PET-MAD-S 1.6 (machine-learned potential) run on orthorhombic PbKF₂Br [Cmcm, orthorhombic], (100) face, 8.9 Å thick film finished: specific surface energy = 0.35 J m-2
mBEEF run on orthorhombic Al₂GaNiPd₂Hf₃ [Amm2, orthorhombic], (010) face, 12.2 Å thick film (remark: doubtful: it includes the strain energy of another functional's geometry) finished: specific surface energy = 2.06 J m-2